| Formula | Symmetry | System | Method | Remark | Result |
|---|---|---|---|---|---|
| Re3N | No. 187 | (10-11)-oriented single crystal, current in the (10-11) plane at 90° to [-12-10], completely diffuse boundary scattering at the surfaces | r²SCAN + a Boltzmann size-effect model | not checked against measurements; its bulk resistivity comes from a calculation that missed its lab check | thin-film resistivity at 295 K (5 nm thick) 17.7 μΩ cm; thin-film resistivity at 295 K (10 nm thick) 14.4 μΩ cm; thin-film resistivity at 295 K (20 nm thick) 12.8 μΩ cm |
| clean Ru(0001) vs. amorphous Al2O3 with 7.2 OH/nm² | - | initial uptake of bis(ethylcyclopentadienyl)ruthenium after the inhibitor butanal (100 Pa; a full layer wherever it stays), under 10 Pa of precursor | transition-state theory on r²SCAN+rVV10 (no better than guessing on published processes) | this method missed its lab check on sticking probabilities; first steps on ideal surfaces, not a film's selectivity; one patch of a glass that a learned potential made; the slab has a lower form; this approach missed its lab check on selectivity; uptake on Al2O3 is rough; uptake on Ru(0001) is rough | log10 of the uptake rate on Ru(0001) over that on Al2O3 (150 °C) 5.2; log10 of the uptake rate on Ru(0001) over that on Al2O3 (250 °C) 4.3; log10 of the uptake rate on Ru(0001) over that on Al2O3 (350 °C) 3.8 |
| net deposition reaction TiF4 (g) + 4 SiH4 (g) -> TiSi2 (s) + 2 SiF2 (g) + 8 H2 (g) | - | - | r²SCAN+rVV10//rev-vdW-DF2 | this method missed its lab check, putting depositions too far uphill | electronic reaction energy 2.19 eV; reaction free energy with each gas at 1 bar (200 °C) -0.85 eV; reaction free energy with each gas at 1 bar (300 °C) -1.42 eV; reaction free energy with each gas at 1 bar (400 °C) -2.01 eV |
| RuSi | Pm-3m | free-standing 0.55 nm diameter [110] nanowire, 8 atoms per repeat, as Ru4Si4, 300 K, current along the wire | PBEsol on rescaled r²SCAN geometries | not checked against measurements | ballistic conductance (Fermi level shifted by -0.2 eV) 3.73 G₀; ballistic conductance (Fermi level shifted by -0.1 eV) 3.17 G₀; ballistic conductance (Fermi level shifted by +0.1 eV) 2.41 G₀; ballistic conductance (Fermi level shifted by +0.2 eV) 4.39 G₀ |
| *BHCl2 → *BHCl + *Cl over Mo(111) | - | - | harmonic transition-state theory on rev-vdW-DF2 | this method missed its lab check on barriers; a reactant or product has no intact minimum; further bonds break past the saddle | log10 of the forward rate constant in s⁻¹ (200 °C) 11.9; log10 of the forward rate constant in s⁻¹ (300 °C) 12.1; log10 of the forward rate constant in s⁻¹ (400 °C) 12.3; log10 of the reaction probability per collision from the gas (300 °C) 0.0 |
| amorphous phase of InGaZnO4 (3 K/ps quench) | - | metal atom (of those within 4 Å) whose 1s level changes most at interstitial H (charge +1) | HSE06 ΔSCF on r²SCAN geometries | not checked against measurements; a learned potential made the glass; some sites include a lasting rearrangement of the glass | scatter (1σ) of the core-level Ga 2p binding-energy shift (over 5 sites where that is Ga) 0.29 eV; scatter (1σ) of the core-level In 3d binding-energy shift (over 15 sites where that is In) 0.26 eV |
| Au(111) (clean surface) | - | ordered monolayer of the thiol C10H5F17S (R-SH → RS* + ½ H2, R = 1H,1H,2H,2H-perfluorodecyl), packing density 3.43 molecules/nm², 1 per supercell | rev-vdW-DF2 | this kind of calculation missed its lab check; without the metal adatoms that real thiolates bind; such tilts were far too large; without the herringbone reconstruction | tilt of the tails from the surface normal 33 degrees |
| tetragonal (P42/nmc) Hf0.5Zr0.5O2 with Lu on 6.25% of the cation sites and compensating vacancies on 1.56% of the O sites | - | clamped to the polar phase's (001) plane at +2% biaxial strain, in its own lowest orientation, one quasi-random Hf15Zr15Lu2O63 cell | r²SCAN+rVV10 | this method missed its lab check; the tetragonal cell is distorted, and is tetragonal only on average | mean static permittivity (at fixed strain) 17.4; static permittivity normal to the film (at fixed strain, with its fourfold axis in the film's plane) 19.1; lowest principal static permittivity (at fixed strain) 13.9; middle principal static permittivity (at fixed strain) 18.7; highest principal static permittivity (at fixed strain) 19.7 |
| wurtzite AlN:Be (6.25% of cation sites) with compensating N vacancies (2.08% of N sites) | - | cell and ions relaxed to zero stress, one Al45Be3N47 SQS cell, single ferroelectric domain | PBEsol | not checked against measurements | piezoelectric constant e33 1.61 C/m²; piezoelectric constant e31 -0.58 C/m²; piezoelectric constant e15 -0.31 C/m²; piezoelectric constant e31,f of a clamped film -1.09 C/m² |
| free-standing (100) slab of polar orthorhombic (Pca21) ZrO2 with 6 cation layers | - | polar along c, each face carrying 2 × 2 F in place of 2 O per 26 Å² | r²SCAN+rVV10 | not checked against measurements | mean cation Bader charge in cation layer 1 (counted from the surface, mean of both faces) 2.77 e; mean cation Bader charge in cation layer 2 (counted from the surface, mean of both faces) 2.68 e; mean cation Bader charge in cation layer 3 (counted from the surface, mean of both faces) 2.68 e |
| bcc Mo(100) under a thin melt-quenched SiC layer | - | layer of 44 atoms per nm², mean of 2 samples, 159 Å² surface cell | r2SCAN | a learned potential made the layer; the bare face reconstructs in this cell | mean Mo-C bond length between added atoms and the substrate 2.24 Å; mean Mo-Si bond length between added atoms and the substrate 2.69 Å |
| a shorted capacitor of polar (Pca21) ZrO2 (001) between Ta-ended TaN(111) electrodes | - | 8 cation planes thick, rock-salt TaN strained to fit the film, abrupt single-domain model, polarization counted from cubic fluorite, planes counted from the interface that the polarization points away from | r²SCAN+rVV10 | not checked against measurements; an electrode reconstructed | density of states at the Fermi level in cation plane 1 0.17 per eV per cation; density of states at the Fermi level in cation plane 2 0.0086 per eV per cation; density of states at the Fermi level in cation plane 3 0.00084 per eV per cation; density of states at the Fermi level in cation plane 4 0.00010 per eV per cation; density of states at the Fermi level in cation plane 5 5.6e-05 per eV per cation; density of states at the Fermi level in cation plane 6 0.00075 per eV per cation |
| bare Ru(0001) | - | surface Ru atom (bonded to 9 Ru, and to O of the adsorbate; level with the adsorbate-free surface's top heavy atom) beside intact adsorbed MeOH, coverage 0.99 per nm² | PBEsol ΔSCF on r²SCAN+rVV10 geometries | - | core-level Ru 3d5/2 binding energy (from the Fermi level, calibrated to one measured line) 279.86 eV; core-level Ru 3d5/2 binding-energy shift (relative to the substrate's own line) -0.13 eV |
| gaseous B(vinyl)3 | - | name: trivinylborane | ωB97X-D3(BJ) | - | zero-point energy 3.633 eV |
| bare Ir(111) | - | Sn atom (bonded to 4 N, and to 2 Ir of the surface) of intact adsorbed Sn(NMe2)4, coverage 0.98 per nm² | r²SCAN+rVV10 | partly dissociated, with a bond stretched by over 18%; at best metastable, as a reacted form is lower | shortest bond length Sn-N 2.08 Å; longest bond length Sn-N 2.40 Å; bond length Sn-Ir (to the surface) 2.77 Å; height above the adsorbate-free surface's top heavy atom 2.4 Å |
| quartz (SiO2) | No. 154 | interstitial Li, ground-state structure at each charge state q | r2SCAN | not checked against measurements | relaxation volume (charge +1, Fermi level at the valence band top) 4.6 Å³; relaxation volume (charge +1, Fermi level at the conduction band bottom) 19.5 Å³; slope of the formation energy with tensile biaxial strain in the (001) plane (charge +1, Fermi level at the valence band top) -26 meV/%; slope of the formation energy with tensile strain under uniaxial stress along [100] (charge +1, Fermi level at the valence band top, minimum over orientations) -17 meV/%; slope of the formation energy with tensile strain under uniaxial stress along [100] (charge +1, Fermi level at the valence band top, maximum over orientations) -8 meV/% |
| the gas-phase dissociation MoO2(OMe)2⁻ → MoO2(OMe) + OCH3⁻ | - | - | ωB97M-V//ωB97X-D3(BJ) | not checked against measurements | dissociation energy at 0 K 4.03 eV |
| ScGe2 | No. 63 | crystal structure from r2SCAN, cell edges c, a, b in order of increasing length | HSE06 + Boltzmann transport with a constant mean free path | the same calculation in r2SCAN missed its lab check; a component's sign depends on the scattering that is assumed; so anisotropic that a polycrystal's value can lie far from the mean | ordinary weak-field Hall coefficient at 295 K (negative if electron-like) (field along a) 1.33 ×10⁻¹⁰ m³/C; ordinary weak-field Hall coefficient at 295 K (negative if electron-like) (field along b) 1.13 ×10⁻¹⁰ m³/C; ordinary weak-field Hall coefficient at 295 K (negative if electron-like) (field along c) 3.51 ×10⁻¹⁰ m³/C; ordinary weak-field Hall coefficient at 295 K (negative if electron-like) (averaged over directions) 1.99 ×10⁻¹⁰ m³/C |
| adsorbate-free Rh (111) facet | - | Al atom (in C2H6Al; bonded to 2 C, and to 3 Rh of the surface) of reacted AlHMe2 (split into C2H6Al (on Rh) and H (on Rh)), surface coverage 1.01 nm⁻² | r²SCAN on r²SCAN+rVV10 geometries | other products may be lower | Bader charge of Al (ground state) 2.08 e; Bader charge of Al (with the core hole, counting its charge) 1.36 e; adsorbate's gain of Bader electrons with the core hole (which overstates the charge transfer) 1.50 |
| free-standing monolayer 2H-MoS2 with a vacancy on the Mo site and an adjacent adsorbed H atom | - | - | r²SCAN+rVV10 | not checked against measurements | binding energy (positive if they attract) (between neutral defects) 2.28 eV |
| Ti(NMe2)4 adsorbed on amorphous Si3N4 with 4.3 NH2 and 4.3 NH per nm² | - | non-dissociative adsorption, θ = 0.86 nm⁻² | r²SCAN+rVV10 | not checked against measurements; partly dissociated, with a bond stretched by over 18%; one small patch, and a learned potential made the glass; the surface is metastable, as it has a lower form; a bond of the surface opens | adsorption energy (negative if bound) -1.29 eV |
| O on N's site in a stack of amorphous Al2O3 between TiN(001) electrodes with 5.2 more O per nm² | - | in the electrode's outer plane at interface 1, at a site bonded to 5 Ti, 8.6×10¹³ per cm² | r2SCAN | one site in one model | length of the O atom's shortest bond, to Ti 2.06 Å; Bader charge of the O atom -1.38 e |
| aqueous conversion of [Ru(C2H7NO)(H2O)4]³⁺ (octahedral, doublet, ligand bound by 1 alcohol OH and 1 amine N, protonated at coordinated alcohol O) to [Ru(C2H7NO)(H2O)5]³⁺ (octahedral, doublet, ligand bound by 1 amine N, protonated at alcohol O) | - | balanced by liquid water; ligand, in any protonation state: ethanolamine | r²SCAN-D4/SMD//B3LYP-D4 with no outer waters | not checked against measurements | standard Gibbs energy change at 25 °C 9.9 kJ/mol |
| gas-phase electron-impact dissociative ionization e + WOBr → WBr⁺ + O + 2e | - | - | CCSD(T)//ωB97X-D3(BJ) | not checked against measurements; some of this molecule's thresholds have a large triples correction | thermochemical threshold energy at 0 K 15.39 eV |